Simulation summary

- Br2 Cl4 Cs2 Te1 (I4/mmm): PET-OMat-S (machine-learned potential) minimum optical phonon frequency ω_min at the Γ point (imaginary modes negative) 17.89 cm^-1